Pt₈Mn (I4/mmm) by BEEF-vdW → net magnetic moment 0.5 μB/atom
LiCrGe2O6 (C2/c), (001) surface, 10.2 Å film by r2SCAN+rVV10 (remark: doubtful: it includes the strain energy of another functional's geometry) → surface energy 1.5 J/m2
Ga₈Pt₆Si (R3̄) by HSEsol → density of states within about 0.4 eV of the Fermi level 0.182 states/eV per atom
CrTi₃C₄ (R3̄m), Ti-site Sc (ScTi) (site 2 of 2), site fraction 1/12 by r2SCAN → density of states within about 0.4 eV of the Fermi level 0.291 states/eV per atom, spin polarisation near the Fermi level 50.50 %, net spin moment of the cell 6.373 μB, largest spin moment on one atom 1.841 μB
MgSrBaS₂I₂ (I4mm) by HSE06 → shear modulus (Hill average) 17.93 GPa, Young's modulus (Hill average) 45.63 GPa, energy of mixing from Ba2MgS2I2 and Sr2MgS2I2 in the I4/mmm structure 0.765 meV/atom, Poisson's ratio (Hill average) 0.273, longitudinal speed of sound in a polycrystal 3.625 km/s, transverse speed of sound in a polycrystal 2.026 km/s
Ga₃P₂As (C2/m), neutral missing Ga atom (VGa) (next to 1 Ga and 3 P), 36-site supercell, all Δμ = 0 relative to the elemental phases by r2SCAN → formation energy 3.2 eV
Al₂GaSc₂N₅ (R3̄m), Ga-site Sn (SnGa), site fraction 1/4 by PET-OMAD-S (machine-learned potential) → substitution energy 1.4 eV
Al₃GaInY₂N₇ (Cm) by PBEsol → energy of mixing from In3GaAl3N7 and Y3GaAl3N7 in the Cm structure 0.509 meV/atom